We ran transition-state theory on optB88-vdW//r²SCAN+rVV10 (no better than guessing on published processes) on the initial uptake of HfCl4 with no inhibitor on bare W(110) versus amorphous Si3N4 with 4.3 NH2 and 4.3 NH per nm² (precursor at 10 Pa) (remark: r2SCAN+rVV10 missed its lab check on sticking probabilities; first steps on ideal surfaces, not a film's selectivity; one patch of a glass that a learned potential made; the slab has a lower form; this approach missed its lab check on selectivity; uptake on Si3N4 may be too high; uptake on W(110) may be too high) and found that its log10 of the relative uptake rate on W(110) versus Si3N4 at 150 °C is 0.0, its log10 of the relative uptake rate on W(110) versus Si3N4 at 250 °C is 0.0 and its log10 of the relative uptake rate on W(110) versus Si3N4 at 350 °C is 0.0.